DFT (r2SCAN) predicts that TiTaC2 (R-3m) has a density of states within about 0.2 eV of the Fermi level of 0.278 states/eV per atom and a mean Fermi velocity of 7.197 10⁵ m/s.